Simulation summary

| Formula | Symmetry | System | Method | Remark | Result |
|---|---|---|---|---|---|
| dissociation of adsorbed AlHCl into adsorbed AlCl and H on W(110) | - | - | harmonic transition-state theory on rev-vdW-DF2 | this method missed its lab check on barriers; no saddle, as the path falls straight to the products | log10(kf/s⁻¹) at 200 °C 12.4; log10(kf/s⁻¹) at 300 °C 12.4; log10(kf/s⁻¹) at 400 °C 12.4; log10 of the reverse reaction rate per site in s⁻¹ at unit coverages and 300 °C 11.0 |
| bare (11-20) face of AlN | - | neutral Ga atom on Al's site, simulation box cross-sectional area: 1.07 nm2 | r2SCAN+rVV10 | its k-points omit Γ, so the gap may be too wide | highest occupied level of the slab (with Ga in the third atomic layer, relative to vacuum) -6.13 eV; lowest unoccupied level of the slab (with Ga in the third atomic layer, relative to vacuum) -2.07 eV; highest occupied level of the slab (with Ga in the fourth atomic layer, relative to vacuum) -6.10 eV; lowest unoccupied level of the slab (with Ga in the fourth atomic layer, relative to vacuum) -2.07 eV |
| La_Si in the TaN(001)/a-SiO₂/TaN(001) stack with 4.0 excess O per nm² | - | in a-SiO₂, 3.7 Å from the outermost atomic plane of the electrode at interface 1, coordinated by 4 O, 8.0×10¹³ cm⁻² | r²SCAN | one site in one model; includes another atom's leaving its site; not checked against measurements | formation energy at the electrode's Fermi level (against double hcp La and Si) -2.81 eV |
| amorphous InGaZnO_x (In/Ga/Zn molar ratio 2/3/1) | - | O atom (of a hydroxyl; neighbours In at 2.18 Å (which has 6 O), In at 2.35 Å (6 O), In at 2.36 Å (6 O); H at 0.974 Å; 0.97 Å from the defect) at interstitial H (charge +1; as a hydroxyl; nearest metals In at 2.7 Å, In at 2.8 Å, In at 2.9 Å, In at 2.9 Å and In at 3.0 Å) | r²SCAN | such values missed their lab check; a learned potential made the glass | ¹⁷O quadrupolar coupling constant C_Q -5.91 MHz; asymmetry parameter of the nuclear quadrupole interaction 0.83 |
| amorphous InGaZnO_x (In/Ga/Zn molar ratio 2/1/2) | - | In atom (neighbours O at 2.05, 2.11, 2.16 and 2.19 Å; H at 1.87 Å; nearest metal Zn at 3.07 Å; 1.87 Å from the defect) at an O vacancy holding two H (charge 0; as two H on metals; the missing O was bonded to 3 In and 1 Ga; nearest metals Ga at 1.9 Å, In at 2.3 Å, In at 2.6 Å, In at 2.6 Å and Ga at 3.3 Å) | HSE06 on r2SCAN geometries | such values missed their lab check, which had only other elements; a learned potential made the glass | C_Q (e²qQ/h) of ¹¹⁵In 235 MHz; asymmetry parameter of the nuclear quadrupole interaction 0.62 |
| Si-doped InGaZnO₄ (R3m, 25% of Ga sites substituted, 3.1×10²¹ cm⁻³) | - | gallium and zinc occupying different crystal layers, neutral dopant superlattice, r2SCAN cell parameters of the undoped host, SOC excluded | HSE06 on r2SCAN geometries | not checked against measurements | number of free electrons donated by each dopant atom 1; theoretical forbidden energy gap of the dopant-free host 2.996 eV |
| Cl-covered Ru(0001) (4.0 Cl atoms per nm² on the terrace) | - | etch step *RuCl2 + *Cl → RuCl3(g) (the Ru is an adatom, and takes Cl from the terrace), periodic surface cell, 1.01 nm² in area | r2SCAN+rVV10 | other bonds change too; the open-shell product is less sure | zero-point correction to the reaction energy to the separated products -0.05 eV |
| layer of N* adatoms on Si-terminated HfSi(210) (axis convention b < c < a) | - | slab area 1.07 × 10⁻¹⁴ cm² per cell | rev-vdW-DF2 | the surface itself rearranges; lies above a mixture of thinner and denser layers in rev-vdW-DF2 | WF at 9.4 per nm² 5.32 eV; layer-averaged Bader charge of the adsorbates at a surface density of 9.4 nm⁻² -1.86 e |
| anatase TiO₂ supercell of 8 formula units with 1 La and 1 Ta substituting for Ti | - | minimum-energy configuration among those examined, symmetry P1, at zero applied stress, ideal anatase axes ordered a ≤ b | GGA-PBEsol | not checked against measurements; includes local shifts around the defects | average a-axis polar displacement of titanium atoms 0.022 Å; b component of the average Ti polar displacement 0.025 Å; average polar displacement of Ti along c 0.074 Å |
| Ti-substituted wurtzite GaN (cation-site fraction 12.5%) with compensating cation vacancies (cation-site fraction 4.17%) | - | fully relaxed, single Ga₄₀Ti₆N₄₈ SQS | GGA-PBEsol | not checked against measurements | static dielectric constant in the c-plane, strain-clamped 10.93; static dielectric constant parallel to c at constant strain, ε∥^S 12.18 |
| initially clean GaAs(110) after adsorption of 1.5 Cl atoms per nm² | - | reaction 1/2 Cl2(g) → Cl(surface), periodic surface cell, 1.35 nm² in area | HSE06//r2SCAN+rVV10 | r2SCAN+rVV10 missed its lab check on metals | mean reaction energy between zero coverage and this coverage -1.47 eV |
| Si(100)-(2×1), with one Cl on each dimer atom | - | inhibitor layer of aniline (bound by aniline + Cl* → C6H6N* + HCl), 1.18 nm² cell | HSE06-D3(BJ)//r2SCAN+rVV10 | r2SCAN+rVV10 missed its lab check on layers' densities and losses; this layer may not form | maximum coverage before sites run out or added molecules gain over 0.5 eV less than the first 3.4 molecules per nm² |
| Al₃Ti | I4/mmm | substrate-free layer, 0.23 nm thick, parallel to the (112) plane, D022 structure, 1 atomic layer, 300 K, current along [1-10] | r²SCAN | not checked against measurements; magnetic here, unlike the bulk, perhaps spuriously | ballistic conductance per unit width 2.57 G₀/nm; ballistic conductance per unit cross-sectional area 0.872 ×10¹⁵ S/m²; ballistic conductance per unit area relative to bulk 1.77; bulk-normalized conductivity (CRTA, same τ as bulk) 1.91; majority-spin fraction of the ballistic conductance 51 % |
| HfO2 | P42/nmc | Gd on Hf's site | r²SCAN | this charge state isn't settled | Q_Bader(Gd), q = +1 2.22 e |
| amorphous SiO2 with 4.1 Si-CH3 per nm² | - | band of the C-H stretch of CH3 bonded to Si (one mode per cell), computational cell 1.5 nm² in area | GGA-PBEsol | such values missed their lab check in r2SCAN+rVV10; one small patch, and a learned potential made the glass | harmonic vibrational wavenumber ν̃ 3154 cm^-1 |
| breakup of the free negative ion GeH(OH)₂⁻ into Ge(OH)₂⁻ and H fragments | - | - | ωB97M-V//ωB97X-D3(BJ) | not checked against measurements | dissociation energy D_0 2.91 eV |